Ta₂Ru₄NiIr (space group #123)
functional: DFT (PBEsol)
mean atomic volume: 14.0 Å3/atom

potassium orthomolybdate (K₂MoO₄) (space group #227), in the Ag₂MoO₄ lattice
functional: DFT (PBEsol)
theoretical minimum direct band gap: 4.737 eV